First-principles data

1. pristine Ru(0001), isopropoxodimethylaluminium adsorbed on a full inhibitor layer of bis(dimethylamino)dimethylsilane (bound by SiMe2(NMe2)2 → SiC6H17N2* + ½ H2; 1.9 per nm²), 1.57 nm² supercell: r²SCAN+rVV10 shortest distance from the molecule's Al to an inhibitor's N 2.08 Å, vertical position of the precursor's Al atom relative to the topmost non-hydrogen atom of the unperturbed layer, positive above 0.6 Å, net Bader charge of the adsorbed molecule 0.00 e
2. a-Al₂O₃ with a surface OH coverage of 7.2 per nm², isopropoxodimethylaluminium adsorbed on a full inhibitor layer of aniline (bound by aniline + OH* → C6H6N* + H2O; 4.5 per nm²), less one molecule per cell,, 1.11 nm² supercell: r²SCAN+rVV10 (remark: one patch of a glass that a learned potential made; the slab has a lower form) shortest distance from the molecule's Al to an inhibitor's N 2.05 Å, vertical position of the precursor's Al atom relative to the topmost non-hydrogen atom of the unperturbed layer, positive above -2.0 Å, net Bader charge of the adsorbed molecule 0.00 e